Calculated properties

- one zirconium atom incorporated on the tantalum sublattice of TaSi2 at 3.3 Å below the silicon-terminated (10-12) face: rev-vdW-DF2 Zr height above the topmost atoms of the clean surface -3.15 Å, off-centre displacement of the zirconium atom 0.15 Å, distance between Zr and the closest Si atom 2.66 Å, distance between Zr and the closest Ta atom 3.17 Å, atoms-in-molecules (AIM) charge of zirconium 1.23 e, maximum displacement of the host atoms 0.66 Å
- Zr substituting for one N atom 0.8 Å below the N-terminated (10-11) surface of TaN in the ε phase, Zr relaxes off the site: rev-vdW-DF2 Zr height above the topmost atoms of the clean surface 0.92 Å, off-centre displacement of the zirconium atom 1.87 Å, distance between Zr and the closest N atom 2.09 Å, distance between Zr and the closest Ta atom 2.84 Å, atoms-in-molecules (AIM) charge of zirconium 0.78 e, maximum displacement of the host atoms 0.22 Å